DFT results

crystal	symmetry	case	theory	N(E) within ~0.2 eV of EF [states/eV per atom]
Hf6C5	C2/m, #12	(110) face, 9.3 Å film	DFT (PBEsol)	0.408